With HSE06 ΔSCF, we obtain for a Zr atom (bonded to 6 O at 2.04 to 2.36 Å; 2.1 Å from the defect's centre; 6.3 Å into the orthorhombic Hf0.5Zr0.5O2 from the interface) at an O vacancy (charge 0; 5.7 Å into the orthorhombic Hf0.5Zr0.5O2 from the interface) in a stack of orthorhombic-phase (100) Hf0.5Zr0.5O2 on top of a-SiO2 (remark: atoms' shifts narrowly missed their lab check; one small model of the interface; the alloy is an ordered stand-in) a core-level Zr 3d binding-energy shift (relative to the same atom without the defect) of -1.07 eV.